DFT results

At the r2SCAN+rVV10 level, bis(cyclopentadienyl)nickel adsorbed on pristine Ru(0001) (1.01 nm² cell) (remark: crowded by its periodic images; the adsorbed molecule has a nearly broken bond) shows a shortest distance from the molecule's Ni to the surface's Ru of 2.39 Å, a shortest distance from the molecule's C to the surface's Ru of 2.12 Å, an elongation of the molecule's most stretched Ni-C bond on adsorption of 98 % and a net Bader charge of the adsorbed molecule of -0.76 e.